Computed values

Within r2SCAN, CoIr2Si6 in P-3m1 is found to have a density of 7.877 g/cm³, a mean distance to the nearest neighbour of 2.362 Å, a lattice constant a of 3.917 Å, a lattice constant c of 9.705 Å and a mean distance from the Ir site to its 8 nearest neighbours of 2.445 Å.
Within r2SCAN, Hf6CuAg5 in Cmm2 is found to have a density of 12.25 g/cm³, a mean distance to the nearest neighbour of 2.825 Å, a lattice constant a of 4.809 Å, a lattice constant b of 14.42 Å, a lattice constant c of 6.545 Å and a mean distance from Cu to its 9 nearest neighbours of 2.849 Å.
Within r2SCAN, trigonal Ba1 Cu2 P2 Zn1 in P-3m1, #164 is found to have a density of 6.033 g/cm³, a mean distance to the nearest neighbour of 2.567 Å, a lattice constant a of 4.059 Å, a lattice constant c of 7.558 Å and a mean distance from the Zn site to its 12 nearest neighbours of 2.704 Å.
Within r2SCAN, BaRuF6 in R-3m is found to have a density of 5.014 g/cm³, a mean distance to the nearest neighbour of 2.032 Å, a lattice constant a of 7.513 Å, a lattice constant c of 7.162 Å and a mean distance from the Ru site to its 6 nearest neighbours of 1.923 Å.
Within r2SCAN, orthorhombic As3 Mg2 V1 in Cmc21, #36 is found to have a density of 3.587 g/cm³, a mean distance to the nearest neighbour of 2.425 Å, a lattice constant a of 12.34 Å, a lattice constant b of 7.241 Å, a lattice constant c of 6.722 Å and a mean distance from V to its 4 nearest neighbours of 2.347 Å.
Within r2SCAN, monoclinic B3 In1 P4 in Cm, #8 is found to have a density of 3.833 g/cm³, a mean distance to the nearest neighbour of 2.034 Å, a lattice constant a of 11.46 Å, a lattice constant b of 3.395 Å, a lattice constant c of 6.116 Å and a β of the conventional cell of 99.09 °.
cubic Al1 Co1 Mn2 in F-43m, #216 (ε_[001] = -1%, uniaxial) was studied in r2SCAN, where its density equals 6.317 g/cm³, its mean distance to the nearest neighbour equals 2.557 Å, its shortest distance from Al to its first shell of neighbours equals 2.557 Å, its longest distance from Al to its first shell of neighbours equals 2.557 Å and its mean transverse strain equals 0.462 %.
Within r2SCAN, rhombohedral Cd3 Se1 Te3 Zn1 in R3m, #160 is found to have a density of 5.635 g/cm³, a mean distance to the nearest neighbour of 2.635 Å, a lattice constant a of 8.980 Å, a lattice constant c of 10.94 Å and a mean distance from the Zn site to its 4 nearest neighbours of 2.624 Å.
Within r2SCAN, orthorhombic Ba1 Mg1 N12 in F222, #22 is found to have a density of 2.781 g/cm³, a mean distance to the nearest neighbour of 1.377 Å, a lattice constant a of 5.704 Å, a lattice constant b of 11.48 Å, a lattice constant c of 12.02 Å and a mean distance from Ba to its 8 nearest neighbours of 2.834 Å.
Within r2SCAN, W2SeSO8 in Cm is found to have a density of 6.317 g/cm³, a mean distance to the nearest neighbour of 1.745 Å, a lattice constant a of 12.34 Å, a lattice constant b of 6.353 Å, a lattice constant c of 4.080 Å and a β of the conventional cell of 94.17 °.
Within r2SCAN, tetragonal Al1 Ru6 Si1 in P4/mmm, #123 is found to have a density of 10.18 g/cm³, a mean distance to the nearest neighbour of 2.648 Å, a lattice constant a of 3.791 Å, a lattice constant c of 7.510 Å and a mean distance from the Ru site to its 12 nearest neighbours of 2.672 Å.
Within r2SCAN, cubic As1 Pd1 Y1 in F-43m, #216 is found to have a density of 7.013 g/cm³, a mean distance to the nearest neighbour of 2.749 Å, a lattice constant a of 6.349 Å and a mean distance from the As site to its 4 nearest neighbours of 2.749 Å.
cubic Cu1 Ge1 Rh2 in Fm-3m, #225 was studied in r2SCAN, where its density equals 10.88 g/cm³, its mean distance to the nearest neighbour equals 2.569 Å, its lattice constant a equals 5.932 Å and its mean distance from the Ge site to its 8 nearest neighbours equals 2.569 Å.
Within PBEsol, trigonal Al1 Ba1 Ge2 In1 in P3m1, #156 is found to have a density of 5.419 g/cm³, a mean distance to the nearest neighbour of 2.787 Å, a lattice constant a of 4.409 Å, a lattice constant c of 7.725 Å and a mean distance from the Ba site to its 6 nearest neighbours of 3.292 Å.
tetragonal Ba3 Cu1 N2 O1 in P4/mmm, #123 was studied in r2SCAN, where its density equals 5.779 g/cm³, its mean distance to the nearest neighbour equals 2.311 Å, its lattice constant a equals 4.022 Å, its lattice constant c equals 9.231 Å and its mean distance from the Cu site to its 2 nearest neighbours equals 1.790 Å.
monoclinic Cd3 Li1 O4 Tl1 in Cm, #8 was studied in HSE06, where its density equals 7.370 g/cm³, its mean distance to the nearest neighbour equals 2.148 Å, its lattice constant a equals 12.03 Å, its lattice constant b equals 3.649 Å, its lattice constant c equals 8.645 Å and its β of the conventional cell equals 133.3 °.
Within r2SCAN, Ga2Al2N3Sb in P3m1 (at 5 GPa) is found to have a density of 5.284 g/cm³, a mean distance to the nearest neighbour of 2.002 Å and a mean distance from the Sb site to its 4 nearest neighbours of 3.001 Å.
Within HSE06, LaAgO3 in Ama2 is found to have a density of 6.549 g/cm³, a mean distance to the nearest neighbour of 2.067 Å, a lattice constant a of 5.668 Å, a lattice constant b of 13.12 Å, a lattice constant c of 4.022 Å and a mean distance from the Ag site to its 4 nearest neighbours of 1.978 Å.
Within r2SCAN, NaMgAuF6 in P312 is found to have a density of 4.963 g/cm³, a mean distance to the nearest neighbour of 2.044 Å, a lattice constant a of 5.443 Å and a mean distance from the Au site to its 6 nearest neighbours of 2.129 Å.
tetragonal Al1 Ga2 N1 Sb2 in I-4m2, #119 was studied in PBEsol, where its density equals 5.920 g/cm³, its mean distance to the nearest neighbour equals 2.340 Å, its lattice constant a equals 5.487 Å, its lattice constant c equals 7.900 Å and its mean distance from the N site to its 6 nearest neighbours equals 2.574 Å.
Li6Br2I3Cl in P1 was studied in r2SCAN, where its density equals 3.061 g/cm³, its mean distance to the nearest neighbour equals 2.527 Å, its lattice constant a equals 7.406 Å, its lattice constant b equals 7.419 Å, its lattice constant c equals 7.438 Å and its mean distance from I to its 4 nearest neighbours equals 2.760 Å.
Within r2SCAN, rhombohedral Mn1 Ni1 Y1 Zn1 in R3m, #160 is found to have a density of 6.189 g/cm³, a mean distance to the nearest neighbour of 2.561 Å, a lattice constant a of 4.233 Å, a lattice constant c of 13.90 Å and a mean distance from the Mn site to its 10 nearest neighbours of 2.752 Å.
trigonal Al1 Ga3 N2 P2 in P3m1, #156 was studied in r2SCAN, where its density equals 4.333 g/cm³, its mean distance to the nearest neighbour equals 2.083 Å, its lattice constant a equals 3.521 Å, its lattice constant c equals 11.64 Å and its mean distance from the P site to its 4 nearest neighbours equals 2.280 Å.
Y2SnSe in R-3m was studied in PBEsol, where its density equals 5.994 g/cm³, its mean distance to the nearest neighbour equals 2.942 Å, its lattice constant a equals 4.152 Å, its lattice constant c equals 20.90 Å and its mean distance from the Y site to its 6 nearest neighbours equals 2.964 Å.
hexagonal K1 Si1 Tl1 in P-6m2, #187 was studied in r2SCAN, where its density equals 4.679 g/cm³, its mean distance to the nearest neighbour equals 2.996 Å, its lattice constant a equals 4.516 Å, its lattice constant c equals 5.456 Å and its mean distance from the Tl site to its 3 nearest neighbours equals 2.607 Å.
Within r2SCAN, tetragonal C1 N3 Ta1 Ti3 in P4/mmm, #123 is found to have a density of 7.901 g/cm³, a mean distance to the nearest neighbour of 2.148 Å, a lattice constant a of 4.296 Å, a lattice constant c of 4.311 Å and a mean distance from the Ta site to its 6 nearest neighbours of 2.151 Å.
cubic Cd1 Hg3 Te4 in P-43m, #215 was studied in r2SCAN, where its density equals 7.168 g/cm³, its mean distance to the nearest neighbour equals 2.843 Å, its lattice constant a equals 6.571 Å, its mean distance from Cd to its 4 nearest neighbours equals 2.840 Å and its mean distance from Hg to its 4 nearest neighbours equals 2.847 Å.
chalcopyrite BeSiAs2 in I-42d was studied in r2SCAN, where its density equals 4.091 g/cm³, its mean distance to the nearest neighbour equals 2.285 Å, its lattice constant a equals 5.338 Å, its lattice constant c equals 10.65 Å and its mean distance from the As site to its 4 nearest neighbours equals 2.311 Å.
Within r2SCAN, rhombohedral Co1 F6 Sb1 in R-3, #148 is found to have a density of 4.274 g/cm³, a mean distance to the nearest neighbour of 1.990 Å, a lattice constant a of 5.301 Å, a lattice constant c of 14.11 Å and a mean distance from the Co site to its 6 nearest neighbours of 1.977 Å.
Within r2SCAN, cubic K2 Nb1 O6 Sb1 in Fm-3m, #225 is found to have a density of 5.127 g/cm³, a mean distance to the nearest neighbour of 2.154 Å, a lattice constant a of 7.957 Å and a mean distance from the Sb site to its 6 nearest neighbours of 1.990 Å.
Within r2SCAN, tetragonal Au3 Ta1 in P4/nmm, #129 is found to have a density of 18.14 g/cm³, a mean distance to the nearest neighbour of 2.853 Å, a lattice constant a of 3.471 Å, a lattice constant c of 11.73 Å and a mean distance from the Ta site to its 9 nearest neighbours of 2.864 Å.
Within r2SCAN, Hf3TaN4 in P-6m2 is found to have a density of 14.16 g/cm³, a mean distance to the nearest neighbour of 2.232 Å, a lattice constant a of 3.091 Å, a lattice constant c of 10.95 Å and a mean distance from the Ta site to its 6 nearest neighbours of 2.219 Å.